compound; space group; theory; bulk elastic modulus [GPa]
MgB2SiN4; I-42m; DFT (r2SCAN); 271